[PBE] InGaNSb [P3m1, No. 156], +1% biaxial strain in the (0001) plane (remark: doubtful): mean Fermi velocity = 4.095 10⁵ m/s
[PBE+D3(BJ)] CuAlNCl [R3m, No. 160] (remark: doubtful): mean Fermi velocity = 2.359 10⁵ m/s